Calculated properties

| Crystal | Symmetry | expt. | Functional | Result |
|---|---|---|---|---|
| Li2Mn2OTe2 | I4/mmm | - | r²SCAN | density 5.03 g/cm³; E_hull (compound itself excluded from the hull) 18 meV per atom; cohesive energy 3.63 eV/atom |
| orthorhombic BeB2C2 | Pnma | - | r²SCAN | density 2.36 g/cm³; E_hull (compound itself excluded from the hull) 60 meV per atom; cohesive energy 6.37 eV/atom; DOS(E_F) 0.01 per eV per atom |
| orthorhombic barium magnesium fluoride | Cmc21 | density 4.539 g/cm³ (orthorhombic, 293 K, X-ray density) | r²SCAN | density 4.54 g/cm³; E_hull (compound itself excluded from the hull) 4 meV per atom; cohesive energy 5.23 eV/atom |
| trigonal BaGdAu2Ge2 | P-3m1 | - | r²SCAN | density 9.39 g/cm³; cohesive energy 4.25 eV/atom; DOS(E_F) 0.35 per eV per atom |